crystal; space group; case; theory; remark; result
F-terminated amorphous HfO2 (6.7 F nm⁻²); -; "O atom (bonded to 2 H, and to Hf of the surface; donating an H bond to F) of intact adsorbed H2O, surface coverage 0.84 nm⁻²"; PBEsol ΔSCF on r2SCAN+rVV10 geometries; "its lab check passed, but had no case like this; one small patch, and a learned potential made the glass; the surface is metastable, as it has a lower form; a bond of the surface opens"; "O 1s core ionization energy (relative to the vacuum level of the surface with no adsorbate, calibrated using one experimental peak) 539.97 eV; ΔEB(O 1s) relative to the substrate line 4.19 eV"
bare Cu(110); -; "N atom (in H3N2; bonded to H and N, and to 2 Cu of the surface) of the adsorbed product of the step N2H4 → NHNH2* + H* (N2H4 dissociates at a bond to H), coverage 0.93 per nm²"; PBEsol ΔSCF on r2SCAN+rVV10 geometries; "not checked against measurements; the product may have lower forms"; N 1s binding energy shift with respect to N bound to 2 H and another N in gaseous N2H4 (adsorbate-free surface's work function added) -2.53 eV
SrZrO3 perovskite (2 La_Sr + 1 Sr vacancy per 8 f.u.); -; most favorable arrangement found, cell and ions relaxed, space group Pm, pseudo-cubic axes with a ≤ b ≤ c, monodomain fixed-strain response at 0 K; PBEsol; "not checked against measurements; the cell is polar, so this may be a frozen ferroelectric's response"; "large-signal permittivity along b over ±1 MV/cm 38.4; polarisation response to a 1 MV/cm field along b, in the less polarisable sense 3.22 μC cm⁻²; volumetric capacitive energy density at 1 MV cm⁻¹ along b, for the field sign giving the smaller induced polarization 1.59 J/cm³; ΔPb from 0 to 1 MV/cm (E ∥ b, softer sense) 3.39 μC cm⁻²; stored energy density at 1 MV/cm along the b axis for the softer field polarity 1.70 J/cm³"
adsorbed CN on Al/Cu-terminated θ-CuAl2(101); -; 1.41 nm² of surface per periodic cell; RPBE//rev-vdW-DF2; "not checked against measurements; the surface itself rearranges; at best metastable in rev-vdW-DF2"; integral formation energy per adsorbate at 5.7 nm⁻² coverage, vs. CH4(g), NH3(g) and H2(g) 2.76 eV
anatase titanium dioxide; I4_1/amd, #141; N substituting for O, total spin moment of 0 μB in the +7 charge state and 1 μB in the +6 charge state; HSE06; "it has rearranged away from the named sites; the same atoms are lower as another defect; one charge is never the lowest (negative U); an unsure charge correction; one vibration describes it poorly; from an extrapolated curve; such values missed their lab check"; Huang–Rhys factor S for relaxation in charge state +6 from the geometry of charge state +7 45
α-cristobalite SiO2(101) surface with 4.9 single silanol groups per nm²; -; "band of the Si-O stretch of OH bonded to Si (mixed with the bend of OH bonded to Si; motion of the slab's own bonds; the lower in wavenumber of 2 such; 3 modes per cell) at the reacting site before the step O-HfCl3* + glycol → O-HfCl2(OCH2CH2OH)* + HCl (earlier: HfCl4 binds at O-H and loses Cl as HCl), cell covering 1.6 square nanometres"; r2SCAN+rVV10; such values missed their lab check in r2SCAN+rVV10; harmonic vibrational frequency (intensity-weighted average) 916 cm⁻¹
H-terminated Si0.5Ge0.5(100)-(2×1) (one H per dimer atom); -; "N atom (in C6H18AlN3; bonded to 2 C and Al; one of 2 alike) of reacted Al(NMe2)3 (inserted into a surface Ge-Si bond), surface coverage 0.82 nm⁻²"; HSE06 ΔSCF on r2SCAN+rVV10 geometries; "its lab check passed, but had no case like this; one random arrangement of the alloy; other products may be lower"; N 1s core ionization energy (relative to the vacuum level of the surface with no adsorbate, calibrated using one experimental peak) 402.06 eV
monoclinic ZrO2; P21/c; Tc on Zr's site, charge 0, spin 3/2, about C1 symmetry, nucleus: O with 1 Tc at 1.94 Å and 2 Zr at 2.07 to 2.18 Å, 1.94 Å from the atom with the most spin; DD-PBE0 on HSE06 geometries; -; "a_iso(¹⁷O) -1.45 MHz; anisotropic part b of the ¹⁷O hyperfine interaction (A∥ = a_iso + 2b) 3.57 MHz; ¹⁷O NQCC -3.13 MHz; spin density integrated over the atom's Voronoi cell 0.119 electrons"